First-principles data

Calculations on Rb3TiF6 [P-1] with r2SCAN+U yield a magnetization M of 0.1 μ_B/atom.
Calculations on B10 Ca2 Ru1 [Pbam] with r2SCAN meta-GGA yield a magnetization M of 0.0 μ_B/atom.